formula	symmetry	system	theory	remark	result
an N dangling bond (backed by three Ga) with added F near the interface of SiO2 on the polar faces of Al0.25Ga0.75N	-	1.1 Å into the Al0.25Ga0.75N from interface 2, the N face, (000-1), of Al0.25Ga0.75N against SiO2	HISS	one site in one model; the site was built around H, so may be tight; a lower structure may be missing; not checked against measurements	Eb(F) at constant q = 0 (vs. free F atom, Eb > 0 means bound) 1.82 eV; E_bind(F) (isolated-atom reference, exothermic positive, EF at midgap of Al0.25Ga0.75N) 1.82 eV
reaction Ti(CH3)2(Cp)* → Ti(CH3)2* + (Cp)* on N/Ti-terminated TiN(100)	-	-	RPBE//rev-vdW-DF2	this method puts whole depositions too far uphill	reaction energy at infinite separation of the adsorbed species 1.31 eV
Ge	-	Te substitutional (Te_Ge), charge state +1, 1 unpaired electron, free-carrier scattering neglected	PBEsol (partly with r²SCAN force constants) + T-matrix and Boltzmann transport	the same calculation in r2SCAN missed its lab check on dopants that give free carriers; leaves out scattering by the defect's spin or reorientation; from a small supercell, whose images affect the defect strongly; the host's gap nearly or wholly closes in this functional	lattice thermal conductivity κL (300 K, 1e17 defects/cm³) 49.9 W/mK; 300 K lattice thermal conductivity at a defect density of 1E18 cm-3 49.6 W/mK; lattice heat conductivity for 1 × 10¹⁹ defects per cubic centimeter at 300 K 46.8 W/mK; κ_latt(300 K) at a defect concentration of 1×10²⁰ cm⁻³ 34.8 W/mK; 300 K lattice thermal conductivity at a defect density of 1E21 cm-3 16.2 W/mK
TaN	P-62m	Be migration by the vacancy mechanism, on Ta's site, paired with a vacancy of Ta	r2SCAN	-	Bader charge on Be at the saddle point 1.65 e; magnetic moment of Be at the transition state 0.02 Bohr magnetons; relaxation volume at the saddle point -4.6 Å^3; shortest Be–N separation in the transition-state geometry 1.74 Å
O at an interstitial site in amorphous In-Ga-Zn oxide (In:Ga:Zn = 2:1:2 at. ratio)	-	relative to (1/2)O2 with EF at the CB minimum, site whose relaxed q = 0 state is a peroxy group, bonds in Å: first O to Ga 1.88 and In 2.24, second O to In 2.19 and 2.24	HISS	a learned potential made the glass; not checked against measurements, and a related check on crystals missed; a single hole may be bound too weakly; one site in one model; includes a lasting rearrangement of the glass; a lower form of another sort isn't counted	formation energy at charge -1 0.10 eV
dissociation of adsorbed SiCl3F into adsorbed SiCl2F and Cl on Si/Ti-terminated C54 TiSi2(131) (a < b < c setting)	-	-	RPBE//rev-vdW-DF2	-	TS energy vs. gas-phase reactant 0.49 eV
monoclinic HfO2	#14	Sn–vacancy complex (Sn_Hf–v_O), charge -2, on the O site with 3 Hf at 2.04 to 2.14 Å, atom: Sn with 4 O at 2.16 to 2.60 Å, part of the defect	PBEsol ΔSCF on r²SCAN geometries	such values missed their lab check, which had only other elements	Sn 3d binding energy minus that of tin substituting for hafnium in charge state 0 -2.75 eV
amorphous SiO2 with 4.1 OH per nm²	-	reaction O-H* + SiH(NMe2)3 → O-SiH(NMe2)2* + HNMe2 (first ligand exchange), 1.45 nm² cell	RPBE//r²SCAN+rVV10	r2SCAN+rVV10 missed its lab check on barriers; a higher saddle may lie on the way; a lower path may exist; one patch of a glass that a learned potential made; the saddle covers only a later part of the step; the saddle covers only part of the step	reverse reaction barrier relative to the adsorbed product state 1.01 eV
amorphous oxide of In and Zn in the atomic ratio 1:5	-	O atom (neighbours Zn at 1.97 Å (which has 4 O), Zn at 1.98 Å (4 O), Zn at 1.99 Å (4 O), In at 2.10 Å (5 O); 3.58 Å from the defect) at an O vacancy (charge +2; the missing O was bonded to 1 In and 2 Zn; nearest metals In at 2.1 Å, Zn at 2.3 Å, Zn at 2.4 Å, Zn at 3.1 Å and Zn at 3.1 Å)	r2SCAN	not checked against measurements; a learned potential made the glass; without the cell's charged background, about 0.2 eV higher per unit of positive charge; with the core hole its sign may differ	initial-state contribution to the O 1s binding energy shift from the average over O atoms in the defect-free film 0.04 eV; O 1s binding energy shift in the initial-state approximation, relative to the same atom without the defect 0.61 eV
amorphous oxide of In and Zn in the atomic ratio 1:2	-	metal with a share of the trapped electrons at an O vacancy (charge 0)	LAK ΔSCF on r²SCAN geometries	not checked against measurements; a learned potential made the glass; some sites may ionize in a larger cell; some sites aren't minima in HSE06; some sites include a lasting rearrangement of the glass	Zn 2p XPS binding-energy shift from the element's average in the defect-free film (mean over the 19 sites 3-fold coordinated by O) 0.00 eV
hydroxylated monoclinic ZrO2(-111) surface (4.5 bridging OH/nm²)	-	surface O atom (bonded to Zr, and to Zr of the adsorbate; accepting an H bond from O; 0.3 Å above the adsorbate-free surface's top heavy atom) beside the adsorbed product of the step O-Zr(C5H5)(NMe2)2* + O3 → O-Zr(C5H5)(NMe2)(NMeCH2-OOOH)* (earlier: ZrCp(NMe2)3 binds at O-H and loses NMe2 as HNMe2), surface concentration Γ = 0.75 nm⁻²	PBEsol ΔSCF on r²SCAN+rVV10 geometries	its lab check passed, but had no case like this; the product may have lower forms	O 1s core ionization energy (relative to the vacuum level of the surface with no adsorbate, calibrated using one experimental peak) 534.36 eV; O 1s core-level shift with respect to the substrate line -0.47 eV
wurtzite AlN containing 8.33 at.% yttrium relative to total cations	-	(0001)-oriented film at -3% epitaxial strain, biaxial, one Al44Y4N48 special quasirandom structure, uniform switching through the hexagonal layered (h-BN-type) phase	LDA	-	spontaneous polarization Ps (half the switched charge along c) 144.2 μC/cm2
polar orthorhombic (Pca21) HfO2 with Y on 6.25% of the cation sites and compensating vacancies on 1.56% of the O sites	-	film orientation (111), biaxial strain +3%, one Hf30Y2O63 SQS, switching path: uniform, via tetragonal	r2SCAN	not checked against measurements; the tetragonal structure is no minimum here, so the path may pass by others	ferroelectric switching barrier 29.8 meV per formula unit; ΔE(reversed − initial), same dopant site occupancy 13.4 meV per formula unit; spontaneous polarization Ps (half the switched charge along c) 35.1 μC/cm2
tetragonal Ru2Al3	#139	Hf at the Ru position (Hf_Ru), rich limits from the elemental reference phases or the onset of spontaneous vacancy formation, neglecting secondary compound phases	PBEsol on r²SCAN geometries	not checked against measurements	Hf impurity formation energy in the Ru-rich limit, referenced to bulk Hf 1.33 eV; Hf impurity formation energy in the Al-rich limit, referenced to bulk Hf -0.35 eV
dimerized Si0.5Ge0.5(100) with OH at the Si end and H at the Ge end of each dimer, on alternating sides of the row	-	etch step (*GeH)(*Si)2Si(OH) + HCl(g) → (*GeH)(*Si)2SiCl + H2O(g) (HCl replacing OH), silicon atom with starting bonds of 1.66 Å to oxygen, 2.35 and 2.36 Å to silicon and 2.47 Å to germanium, losing the 1.66 Å bond, 1.22 nm² simulation cell	transition-state theory on HSE06-D3(BJ)//r²SCAN+rVV10	r2SCAN+rVV10 missed its lab check on barriers; one random arrangement of the alloy	log10 of the rate of passage through the TS in s⁻¹ per free site from the gas-phase reactant at 1 Torr and 25 °C -5.3; log10 of the rate of passage through the TS in s⁻¹ per free site from the gas-phase reactant at 1 Torr and 250 °C -2.0; log10 of the rate of passage through the TS in s⁻¹ per free site from the gas-phase reactant at 1 Torr and 600 °C -0.2; log10 of the elementary-step rate constant in s⁻¹ from the adsorbed state at T = 25 °C -2.7; log10 of the elementary-step rate constant in s⁻¹ from the adsorbed state at T = 250 °C 3.7; log10 of the elementary-step rate constant in s⁻¹ from the adsorbed state at T = 600 °C 7.0
Si-O bond-breaking step in wet etching of Sn silicate by aqueous H3PO4 (cluster model SiF3-OSn(OH)3)	-	3 additional explicit water molecules, 1 M etchant, associative mechanism	ωB97M-V/C-PCM//B3LYP-D4	this method missed its lab check; the change with temperature is unreliable; the metal has fewer neighbors than in many solids, so may react far more easily than its film; the metal may hold too few waters; forms with a further bridge, which can be much lower, were left out	log10 of the per-bond transition state theory rate in s⁻¹ at 80 °C in 1 M etchant 5.2; log10 of the per-bond transition state theory rate in s⁻¹ at 160 °C in 1 M etchant 6.6
CH3O adsorbed on the Mo(321) surface precovered with 5.4 × 10^14 I atoms/cm²	-	slab area 1.11 × 10⁻¹⁴ cm² per cell	r²SCAN+rVV10//rev-vdW-DF2	the same calculation in rev-vdW-DF2 missed its lab check on clean surfaces	ΔE_form with CH4, H2O and H2 gases as the energy reference -0.11 eV; adsorption energy penalty vs. the clean surface (positive = weaker binding) 0.78 eV
pristine β-Si3N4(0001)	-	Co atom (in C12H9Co2O6; bonded to 5 C and Co; one of 2 alike) of reacted dicobalt hexacarbonyl tert-butylacetylene (split into C12H9Co2O6 (on N and Si) and H (on N)), surface concentration Γ = 0.67 nm⁻²	r²SCAN+rVV10	the surface is metastable, as it has a lower form; other products may be lower	min. Co-C bond distance 1.74 Å; longest Co–C bond length 1.95 Å; Co-Co bond distance 2.50 Å; height z (z = 0 at the top heavy atom of the adsorbate-free surface) 2.3 Å
a shorted capacitor of polar (Pca21) ZrO2 (001) between Mo-ended MoN(0001) electrodes	-	8 cation planes thick, NiAs-type MoN strained to fit the film, abrupt single-domain model, polarization counted from cubic fluorite	r²SCAN+rVV10	this method missed its lab check; the electrode is strained by up to 7.6%; includes any change in the interface's bonding	electron barrier with polarization pointing away from the electrode minus that with it pointing toward the electrode -0.92 eV; effective charge-screening length l_eff -0.062 Å
aqueous cleavage of the Si-O bond of Si(NH2)(OH)2-OSiH3 (a cluster model of silicon oxynitride) by HO2⁻ (keeping its O-O bond)	-	3 additional explicit waters, etchant concentration 1 mol/L, associative mechanism, alternative to the lowest-energy path located	PBE0-D3(BJ)/SMD//B3LYP-D4	this method missed its lab check	ΔG‡(25 °C, largest rise from reactants or any earlier minimum) 61.0 kJ mol⁻¹
missing nitrogen atom near the interface of Al0.5Ga0.5N coherently grown on GaN(0001)	-	3.5 Å into Al0.5Ga0.5N from interface 1, the Ga-polarity (0001) surface of GaN adjoining Al0.5Ga0.5N, 2 Al + 2 Ga first neighbours	HSE06	one site in one model	total spin moment in charge state +3 0.00 Bohr magnetons; shortest Ga-Ga distance across the vacancy in charge state +3 3.88 Å
the reaction SiH3Cl* → SiH2Cl* + H* on Si-terminated Mo3Si(110) precovered with 8.9 Si per nm²	-	1.35 nm² cell	optB88-vdW//rev-vdW-DF2	the same calculation in rev-vdW-DF2 missed its lab check on clean surfaces' barriers; it binds differently on the clean surface	transition-state energy relative to that on the clean surface, both referenced to the gas phase 1.33 eV
bare MgO(100)	-	etch step CF4(g) → CF3 (on 1 Mg and 1 O) + F (on 1 Mg), with the surface's Mg-O parted (CF4 breaking its C-F bond), 1.41 nm² cell	r²SCAN+rVV10	charges from the smooth valence density	net charge of the gas-derived atoms at the transition state from Bader analysis -0.42 e; total Bader charge Q of the gas-derived atoms in the adsorbed-product structure -0.40 e
the reaction CH2C(O)CC(CH)O* → CH2C(O)CCO* + CH* on Ir(211) precovered with 3.7 O per nm²	-	1.09 nm² cell	r²SCAN+rVV10//rev-vdW-DF2	not checked against measurements	reaction energy at infinite separation of the adsorbed species 0.14 eV
4H-SiC(000-1), with one H on each top C atom	-	etch step (*Si)3CH + F2(g) → (*Si)2CHF + *SiF (F2 breaking the C-Si back bond), 0.98 nm² cell	RPBE//r²SCAN+rVV10	not checked against measurements; on the hexagonally stacked one of this polytype's two terraces	product energy relative to the separated reactants -1.32 eV
hydroxylated rutile SnO2(110), with 4.7 terminal OH and 4.7 bridging OH per nm²	-	ordered monolayer of the aminosilane C10H17NSi (O-H* + R-SiMe2(NMe2) → O-SiMe2R* + HNMe2, R = phenyl), molecular coverage 2.33 nm⁻², 1 per periodic cell	rev-vdW-DF2	this kind of calculation missed its lab check; sensitive to the slab's thickness; such changes were mostly too negative	surface-dipole contribution to the work function change on coating (vacuum-level step, no band bending) -0.31 eV
amorphous In-Ga-Zn-O (In:Ga:Zn = 3:1:1)	-	Zn atom (bonded to 4 O at 1.87 to 2.06 Å), defect-free, melt-quenched sample 5	r2SCAN	such values missed their lab check; a learned potential made the glass	C_Q(⁶⁷Zn) 29.8 MHz; electric field gradient asymmetry parameter 0.77
alpha-Al2O3	R-3c	Y on Al's site next to Zr on Al's site, charge +1, atom: Zr with 6 O at 2.00 to 2.12 Å, part of the defect	HSE06 ΔSCF on r²SCAN geometries	such values missed their lab check, which had only other elements	Zr 3d binding energy minus that of zirconium substituting for aluminum in charge state +1 -0.18 eV
acid hydrolysis of the Al–N bond in the AlN cluster model AlCl2(H2O)-NHAl(OH)2(H2O) by aqueous H3O⁺	-	with 3 extra water molecules treated explicitly, 1 mol L⁻¹ etchant, via hydrolysis	ωB97M-V/C-PCM//B3LYP-D4	this method missed its lab check; includes the metal's uptake of water; the metal may hold too few waters; forms with a further bridge, which can be much lower, were left out	G(reactant complex) − G(separated reactants) at 25 °C -17.7 kJ mol⁻¹; activation free energy ΔG‡ for breaking the Al-N bond at 25 °C (referenced to infinitely separated reactants) 4.8 kJ mol⁻¹; relative Gibbs energy of the post-reaction complex (25 °C, separated reactants as zero) -91.0 kJ mol⁻¹
gas-phase formation of Al(CH3)2(PH2) and HCl from Al(CH3)2Cl and PH3 by protonolysis	-	-	PBE0-D3(BJ)//ωB97X-D3(BJ)	-	enthalpy change of the reaction at 298 K 116.6 kJ mol⁻¹
amorphous oxide of In and Zn in the atomic ratio 2:1	-	O atom (bonded to 3 In; 2.51 Å from the defect) at an O vacancy (charge +2; the missing O was bonded to 3 In and 1 Zn; nearest metals Zn at 2.0 Å, In at 2.4 Å, In at 2.5 Å, In at 2.6 Å and In at 3.3 Å)	LAK on r²SCAN geometries	such values missed their lab check; a learned potential made the glass; the sign means little, as η is near 1	nuclear quadrupole coupling constant C_Q of ¹⁷O 3.49 MHz
orthorhombic Al6Re	#63	O–vacancy complex (O_i–v_Al), vacancy on the 8f Al site, in a hole beside the vacant site	PBEsol + defect scattering theory	not checked against measurements; only the initial slope, as a whole at.% may add far less	orientationally averaged specific residual resistivity (dilute limit) 74.3 μΩ cm per at.%